Q: What does rev-vdW-DF2//r2SCAN+rVV10 give for the reaction Hf* + 4 F* + Al(CH3)3(g) → Hf vacancy + HfF3(CH3)(g) + AlF(CH3)2(g) at a top Hf atom (originally bonded to already come out onto the surface, 6.3 Å from its site, and has 6 F) on m-HfO2(-111) fluorinated to 18.3 F per nm² (rebuilt surface structure, A_cell = 1.31 nm²) (remark: r2SCAN+rVV10 missed its lab check on which materials etch; the surface has many rebuilt forms, and lower ones may exist; the surface is metastable, as it has a lower form)?
A: The overall ΔE per removed atom is 2.35 eV.

Q: What does DFT-r2SCAN give for Al at the Σ13 (510)[001] symmetric tilt grain boundary in fcc Cu (one solute atom per 0.98 nm²) (remark: only its sign was checked against measurements)?
A: The solute-induced change in the work of separation per solute atom in the Rice-Wang model, lowest-energy site on either fracture surface (negative = embrittling) is 0.10 eV and the segregation-induced change in ideal work of fracture per unit area, solute at its most stable site on either fracture surface is 0.02 J m⁻².

Task: estimate the DFT-HSE06 result for Ni_i in rhombohedral germanium monotelluride (chemical potentials referenced to the elemental phases) (remark: a lower state may be missing; a hybrid suits this metal reservoir poorly; not checked against measurements).
Answer: energy of defect formation with the Fermi level at the gap centre 0.56 eV, most stable charge state with the Fermi level at midgap 0.00 e, formation energy at the VBM for charge state +1 0.28 eV and formation energy at the VBM for charge state 0 0.56 eV

Task: estimate the RPBE on r2SCAN geometries result for Cr on Al's site in CuAl2 (I4/mcm) (remark: not checked against measurements).
Answer: defect formation energy of dissolved Cr, chemical potentials fixed by bulk Cr and bulk Al 0.80 eV